| Compound | Case | Theory | Remark | Displacement of the primary knock-on atom from its lattice site at 60.92 fs [Å] | Displacement of the primary knock-on atom from its lattice site at 95.43 fs [Å] | Displacement of the primary knock-on atom from its lattice site at 139.47 fs [Å] | Displacement of the primary knock-on atom from its lattice site at 206.97 fs [Å] | Displacement of the primary knock-on atom from its lattice site at 311.97 fs [Å] | Displacement of the primary knock-on atom from its lattice site at 461.97 fs [Å] |
|---|---|---|---|---|---|---|---|---|---|
| tungsten selenide (WSe2) | recoiling Se atom, 2H polytype, bonded to 3 W, 150-atom cell at 0 K, at r2SCAN+rVV10's lattice, kicked along [-0.11 -0.89 1 -0.55], 104° from pointing at a bonded neighbour, on a line that passes 1.2 Å from the Se atom 4.9 Å ahead, one trajectory after a recoil of 11.9 eV | r²SCAN molecular dynamics | may be off, as a trajectory didn't conserve energy well | 2.48 | 2.99 | 2.97 | 3.01 | 3.46 | 4.39 |